DFT results

r2SCAN run on Na2SeO4 (Fddd), (010) surface, 12.9 Å film finished: calculated min. direct gap = 3.984 eV
LDA run on LaPd2Sb2 (P4/nmm), (100) surface, 7.0 Å film (remark: doubtful) finished: DOS within ~0.2 eV of EF = 0.543 states/eV per atom
SevenNet-0 (machine-learned potential) run on ZnSiO3 (#12) finished: incompressibility = 156 GPa; vs lab value: ZnSiO3 (high-pressure P21/c clinopyroxene): bulk modulus = 68 GPa (high-pressure phase, K0 referred to zero pressure)
PBE run on SnSi2 (#139), (100) surface, t_film = 6.7 Å (remark: doubtful) finished: DOS within ~0.2 eV of EF = 0.490 states/eV per atom
PBE run on Pd5AlI2 (#139), two-dimensional crystal, 1 monolayer (remark: doubtful: it includes the strain energy of another functional's geometry) finished: formation energy from the elements = -0.45 eV/atom
PBEsol run on KLaTi2O6 (I-42m), (100) surface, 5.5 Å film finished: mean NN distance = 1.967 angstrom, separation of the film's two opposite outermost atomic planes = 4.582 angstrom, smallest interatomic separation = 1.767 angstrom
PBEsol run on delafossite YCuO2 (R-3m), (11-20) surface, 3.5 Å film finished: mean NN distance = 1.869 angstrom, separation of the film's two opposite outermost atomic planes = 1.870 angstrom, smallest interatomic separation = 1.789 angstrom
PBEsol run on ordered Ge1.5SnSi0.5N4 (#5) finished: calculated density = 5.839 g/cm³, mean NN distance = 1.839 angstrom, lattice parameter along the a axis = 9.884 angstrom, cell length b = 6.904 angstrom, cell parameter along the c axis = 7.001 angstrom, conventional-cell β = 134.9 degrees
r2SCAN run on Heusler Ni2MnIn, neutral Mn-on-Ni antisite, 32-atom host supercell, chemical potentials taken from the elemental phases (remark: doubtful: it includes the strain energy of another functional's geometry) finished: ΔEf = 0.64 eV
r2SCAN run on Ga6PN5 (#157) finished: incompressibility = 168 GPa
r2SCAN run on ordered WGe0.5Si1.5 (#38), (010) surface, t_film = 4.6 Å finished: surface energy per unit area = 2.17 J/m²
PBE run on TiSi (#65), (100) surface, t_film = 7.3 Å finished: mean NN distance = 2.629 angstrom, separation of the film's two opposite outermost atomic planes = 5.504 angstrom, smallest interatomic separation = 2.595 angstrom
SevenNet-l3i5 (machine-learned potential) run on ordered In0.8Ga0.2As (#160), (11-20) surface, t_film = 6.4 Å finished: surface energy per unit area = 0.44 J/m²
LDA run on LaYO3 (#11), (010) surface, t_film = 7.5 Å finished: ionisation energy = 4.52 eV
HSE06 run on In5GaAl2P6Sb2 (Fmm2) finished: calculated band gap = 1.06 eV
PBEsol run on bcc Fe (Im-3m), neutral N interstitial, 32-atom cell finished: DOS within ~0.4 eV of EF = 0.937 states/eV per atom, electron spin polarization in an energy window around EF = 21.24 %
PBE run on HfTi2SnO8 (#156) (remark: doubtful: the cell and its end members may not have kept one structure) finished: ΔH_mix relative to HfTi3O8 (P3m1) and HfSn3O8 (P3m1) = -15.57 meV atom⁻¹
PBE+D3 run on BiSbS3 (#160), two-dimensional crystal, 2 ML (remark: doubtful) finished: ionisation energy = 5.81 eV
PET-OMat-S (machine-learned potential) run on WAlN2 (#8) finished: volume per atom = 9.7 Å³/atom
PBE run on GaP (#166), neutral Ga vacancy defect, 28 atoms/cell finished: average outward displacement of the defect's nearest neighbors = 0.003 angstrom, maximum change in position of a host atom = 0.538 angstrom
PBEsol run on LaYGeI2 (#160), two-dimensional crystal, 1 monolayer (remark: doubtful) finished: ionisation energy = 4.87 eV
GW (G₀W₀@PBEsol) run on ordered In0.5Ga0.5P0.5As0.5 (#25) finished: calculated band gap = 0.83 eV
WC run on TiTaGe2Si2 (#5), (100) surface, t_film = 8.5 Å (remark: doubtful: it includes the strain energy of another functional's geometry) finished: surface energy per unit area = 1.86 J/m²
PBEsol run on TiNbRu2 (#123) finished: volume per atom = 14.7 Å³/atom
PBEsol run on GaBP2 (#156) finished: Hill-averaged shear modulus GH = 81.68 GPa, isotropic Young's modulus in the Voigt–Reuss–Hill (VRH) scheme = 197.0 GPa, C11 = 218.0 GPa, C12 = 52.05 GPa, C13 = 40.63 GPa
PBEsol run on α-cristobalite SiO2 (#96), (100) surface, t_film = 10.1 Å finished: CBM depth below vacuum = 4.55 eV; vs lab value: SiO2 (phase not stated): electron affinity = 0.9 eV
PBEsol run on Zr2GaSb (#38) finished: DOS within ~0.2 eV of EF = 0.336 states/eV per atom, avg. Fermi velocity vF = 3.953 10⁵ m/s
PBEsol run on LuScTa2O8 (#3), W substitutional on Ta (site 1 of 2), site fraction 1/4 finished: lattice parameter along the a axis = 4.900 angstrom, cell length b = 5.656 angstrom, cell parameter along the c axis = 5.124 angstrom, doped-site bond distance d_avg, averaged over the 6 nearest neighbours = 1.984 angstrom, volumetric strain based on volume per atom = -0.646 %
PBE+D3(BJ) run on α-quartz GeO2, (0001) surface, t_film = 11.5 Å finished: calculated min. direct gap = 3.511 eV; vs lab value: bulk GeO2 (hexagonal, quartz type, P3121): band gap = 6.6 eV
PBE run on CoNiGeSi3, (11-20) surface slab, around 8 angstroms thick, outermost cobalt swapped out for iridium finished: DOS within ~0.2 eV of EF = 0.370 states/eV per atom
PBEsol run on CoCuAl (#216), (110) surface, t_film = 3.9 Å finished: workfunction = 4.37 eV
PBE0@PBE run on Ta2O5 (Cmmm), (110) surface, 11.0 Å film finished: CBM depth below vacuum = 3.24 eV; vs lab value: Ta2O5 (phase not stated): electron affinity = 3.3 eV